Calculated properties

- α-cristobalite SiO2(101) with 4.9 Q³ silanols/nm², C atom (in C3H9O4Si; bonded to 3 H and Si) of the adsorbed product of the step O-SiMe2(OMe)* + O3 → O-SiMe(OMe)(OOOMe)* (earlier: SiMe2(OMe)2 binds at O-H and loses OMe as MeOH), 0.61 nm⁻² coverage: r²SCAN ΔSCF on r²SCAN+rVV10 geometries (remark: not checked against measurements; the product may have lower forms) core-level C 1s binding-energy shift (relative to C bonded to 3 H and Si in gaseous SiMe2(OMe)2) 0.38 eV, initial-state part of the C 1s shift (relative to C bonded to 3 H and Si in gaseous SiMe2(OMe)2) 0.99 eV, final-state (screening) part of the C 1s shift (relative to C bonded to 3 H and Si in gaseous SiMe2(OMe)2) -0.61 eV